DFT results

According to r²SCAN, an In atom (with a share of the trapped electrons; neighbours O at 2.09, 2.18, 2.23 and 2.28 Å; nearest metal Zn at 2.81 Å; 1.86 Å from the defect) at an O vacancy (charge 0; the missing O was bonded to 2 In and 1 Zn; nearest metals Zn at 1.6 Å, In at 1.9 Å, In at 1.9 Å, Ga at 3.3 Å and Zn at 3.6 Å) in amorphous InGaZnO4 (cooled at 3 K/ps) (remark: a learned potential made the glass) has a number of s electrons gained within the atom's sphere on introducing the defect of 0.07.